Q: What does r2SCAN give for YAg3Sc2S6 [C2/m]?
A: The first-neighbor distance r(Ag–S) is 2.42 Å, the first-neighbor distance r(Sc–S) is 2.56 Å and the first-neighbor distance r(Y–S) is 2.73 Å.

Task: estimate the r2SCAN+rVV10 result for Rb4GaCl5 [I4].
Answer: first-neighbor distance r(Ga–Cl) 2.49 Å and first-neighbor distance r(Rb–Cl) 3.23 Å

Q: What does r2SCAN give for Sc2ZnB2 [Cmmm]?
A: The B–B nearest-neighbor distance is 1.74 Å, the first-neighbor distance r(Sc–B) is 2.47 Å and the first-neighbor distance r(Zn–B) is 2.63 Å.

Q: What does r2SCAN+U give for ZnCoPuO6 [P-31c]?
A: The first-neighbor distance r(Co–O) is 1.91 Å, the first-neighbor distance r(Pu–O) is 2.00 Å and the first-neighbor distance r(Zn–O) is 2.11 Å.

Q: What does r2SCAN give for LaRhZn3 [P2_1/m]?
A: The first-neighbor distance r(Rh–Zn) is 2.52 Å, the Zn–Zn nearest-neighbor distance is 2.55 Å and the first-neighbor distance r(La–Rh) is 2.92 Å.

Task: estimate the r2SCAN result for Ag4Zn5 [I4/mmm].
Answer: first-neighbor distance r(Ag–Zn) 2.67 Å and Zn–Zn nearest-neighbor distance 2.71 Å

Q: What does r2SCAN give for MoPt3Si4 [Pnma]?
A: The first-neighbor distance r(Pt–Si) is 2.39 Å and the first-neighbor distance r(Mo–Si) is 2.54 Å.

Q: What does r2SCAN+U give for Li4Ni5O10 [P-1]?
A: The first-neighbor distance r(Ni–O) is 1.86 Å and the first-neighbor distance r(Li–O) is 2.01 Å.